Simulation summary

* La4Ni3O12 (C2/m): r2SCAN ΔEf -2.46 eV/atom
* CrVO4-type GaPO4 (Cmcm): HSE06 ΔEf -2.18 eV/atom [measured: GaPO4 (trigonal, P3121): formation enthalpy -1413 kJ/mol]
* C3Ca2O3Zr4 (P21/m): r2SCAN ΔEf -2.06 eV/atom
* AlCaO6SmTi (Pc): r2SCAN ΔEf -3.52 eV/atom
* La2MgSnO6 (P21/c): r2SCAN ΔEf -3.06 eV/atom
* As17Co2Zr16 (P-3m1): r2SCAN ΔEf -1.18 eV/atom
* B8Ga23N32Sb (P1): HSE06 ΔEf -0.48 eV/atom
* LiGdHg22Cd8S32 (P1): r2SCAN+rVV10 ΔEf -0.44 eV/atom
* GaRu3 (P63/mmc): r2SCAN ΔEf 0.04 eV/atom
* Cl2Ga2La5O4Si2 (P-4m2): r2SCAN+rVV10 ΔEf -2.48 eV/atom
* SrMgHg10Se4S8 (P1), no spin: r2SCAN+rVV10 ΔEf -0.48 eV/atom
* MnO8Ti3 (P-4m2): HSE06 ΔEf -2.79 eV/atom